{"formula": "LaPt3B", "sg": "P4mm", "xc": "r²SCAN", "La 5d partial density of states at the Fermi level per eV per La atom": 0.17, "La 4f partial density of states at the Fermi level per eV per La atom": 0.020, "Pt 5d partial density of states at the Fermi level per eV per Pt atom": 0.047, "B 2p partial density of states at the Fermi level per eV per B atom": 0.083}
{"formula": "Pt2YZn3", "sg": "P6/mmm", "xc": "r²SCAN", "Y 4d partial density of states at the Fermi level per eV per Y atom": 0.97, "Pt 5d partial density of states at the Fermi level per eV per Pt atom": 0.17, "Zn 3d partial density of states at the Fermi level per eV per Zn atom": 0.013}
{"formula": "In2MgSc", "sg": "P4/mmm", "xc": "r²SCAN", "Sc 3d partial density of states at the Fermi level per eV per Sc atom": 0.66, "In 5s partial density of states at the Fermi level per eV per In atom": 0.027, "In 5p partial density of states at the Fermi level per eV per In atom": 0.19}
{"formula": "Ir3Si2Y", "sg": "Imma", "xc": "r²SCAN", "Y 4d partial density of states at the Fermi level per eV per Y atom": 0.21, "Ir 5d partial density of states at the Fermi level per eV per Ir atom": 0.22, "Si 3p partial density of states at the Fermi level per eV per Si atom": 0.12}
{"formula": "Mo4SiZr9", "sg": "P63/mmc", "xc": "r²SCAN", "Zr 4d partial density of states at the Fermi level per eV per Zr atom": 0.66, "Mo 4d partial density of states at the Fermi level per eV per Mo atom": 0.68, "Si 3p partial density of states at the Fermi level per eV per Si atom": 0.32}
{"formula": "Pd4Sb3Sr2Y", "sg": "P-4m2", "xc": "r²SCAN", "Sr 4d partial density of states at the Fermi level per eV per Sr atom": 0.49, "Y 4d partial density of states at the Fermi level per eV per Y atom": 0.79, "Pd 4d partial density of states at the Fermi level per eV per Pd atom": 0.33, "Sb 5s partial density of states at the Fermi level per eV per Sb atom": 0.042, "Sb 5p partial density of states at the Fermi level per eV per Sb atom": 0.58}
{"formula": "P4Pd4Sc3", "sg": "Immm", "xc": "r²SCAN", "Sc 3d partial density of states at the Fermi level per eV per Sc atom": 0.40, "Pd 4d partial density of states at the Fermi level per eV per Pd atom": 0.19, "P 3p partial density of states at the Fermi level per eV per P atom": 0.19}
{"formula": "Sr3LaTi4O12", "sg": "Amm2", "xc": "r2SCAN+U", "Sr 4d partial density of states at the Fermi level per eV per Sr atom": 0.015, "La 5d partial density of states at the Fermi level per eV per La atom": 0.028, "La 4f partial density of states at the Fermi level per eV per La atom": 0.037, "Ti 3d partial density of states at the Fermi level per eV per Ti atom": 0.66, "O 2p partial density of states at the Fermi level per eV per O atom": 0.017}
{"formula": "CoPtRh14", "sg": "Amm2", "xc": "r²SCAN", "Co 3d partial density of states at the Fermi level per eV per Co atom": 1.13, "Rh 4d partial density of states at the Fermi level per eV per Rh atom": 1.30, "Pt 5d partial density of states at the Fermi level per eV per Pt atom": 0.78}
{"formula": "Cr3GaN", "sg": "P21/m", "xc": "r²SCAN", "Cr 3d partial density of states at the Fermi level per eV per Cr atom": 0.28, "Ga 4s partial density of states at the Fermi level per eV per Ga atom": 0.011, "Ga 4p partial density of states at the Fermi level per eV per Ga atom": 0.10, "N 2p partial density of states at the Fermi level per eV per N atom": 0.078}
{"formula": "CrGeRh2", "sg": "I4/mmm", "xc": "r²SCAN", "Rh 4d partial density of states at the Fermi level per eV per Rh atom": 0.35, "Cr 3d partial density of states at the Fermi level per eV per Cr atom": 0.61, "Ge 4s partial density of states at the Fermi level per eV per Ge atom": 0.004, "Ge 4p partial density of states at the Fermi level per eV per Ge atom": 0.11}
{"formula": "ScZrPd2", "sg": "Fm-3m", "xc": "r²SCAN", "Sc 3d partial density of states at the Fermi level per eV per Sc atom": 0.79, "Zr 4d partial density of states at the Fermi level per eV per Zr atom": 1.33, "Pd 4d partial density of states at the Fermi level per eV per Pd atom": 0.25}